Calculated properties

TiNb2WAl12 (space group Cmm2), neutral missing niobium atom (site 1 of 2), 48 atoms per supercell
functional: DFT-PBEsol
N(E) within ~0.4 eV of EF: 0.268 states/eV per atom

ordered Si0.5Sn0.5 (space group P2/m), neutral missing tin atom (next to 3 Si and 1 Sn), Sn-rich limit, 24-atom supercell
functional: DFT-r2SCAN
formation enthalpy: 1.08 eV

Pd2NiSn (space group P4/mmm)
functional: DFT-PBEsol
lattice parameter along the a axis: 3.892 angstrom
c-axis length: 3.881 angstrom
ρ_calc: 11.03 g/cm³
⟨dNN⟩: 2.748 angstrom
average distance from Ni to its 12 nearest neighbors: 2.749 angstrom

(100)-oriented Li2EuGeS4 surface (space group I-42m), 16.2 Å thick film
functional: DFT-r2SCAN
surface energy σ: 0.50 J m-2

(001)-oriented Au3Cu surface (space group Pmmn), 9.8 Å thick film
functional: DFT-HSE06
work function: 4.98 eV

Sc2InAlN4 (space group P4/mmm), (110) surface, 8.9 Å film
functional: DFT-r2SCAN
electron affinity: 3.16 eV

ordered Hg0.5Zn0.5O (space group R-3m)
functional: DFT-HSE06
volume: 13.7 A^3/atom

TlCuHfS3 (space group Cmcm)
functional: r²SCAN+SOC
remark: doubtful: it includes the strain energy of another functional's geometry
formation energy from the elements: -1.15 eV/atom

K3BiAs6Se12 (space group P-3), neutral Se vacancy (4-fold site), 44-atom cell, from the pure elements
functional: r²SCAN+D3(BJ)-ATM
remark: doubtful: it includes the strain energy of another functional's geometry
formation enthalpy: 1.37 eV

(10-10)-oriented La3IrNi2Sn3 surface (space group P-62m), 12.8 Å thick film
functional: DFT-HSE06
N(E) within ~0.2 eV of EF: 0.334 states/eV per atom

(10-10)-oriented In5Bi surface (space group R32), 9.9 Å thick film
functional: DFT-HSE06
remark: doubtful: it includes the strain energy of another functional's geometry
surface energy σ: 0.30 J m-2

(110)-oriented IrSnSe surface (space group P2_1/c), 8.6 Å thick film
functional: DFT-HSE06
remark: doubtful: it includes the strain energy of another functional's geometry
surface energy σ: 1.38 J m-2

(010)-oriented Cu2GeTe3 surface (space group Imm2), 12.6 Å thick film
functional: HSE12s
work function: 4.82 eV

alpha-CoC4N6, selenium replacing nitrogen (next to 1 C), 1 in every 24 substituted
functional: EV93
net spin magnetic moment per cell: 5.003 μ_B
largest atomic spin magnetic moment: 1.582 μ_B

TaW2S5Se (space group Cm), phosphorus replacing sulfur (site 3 of 3), 5% P doping
functional: BEEF-vdW
N(E) within ~0.4 eV of EF: 0.439 states/eV per atom

YScGa (space group P4/nmm)
functional: SCAN+rVV10
N(E) within ~0.4 eV of EF: 1.111 states/eV per atom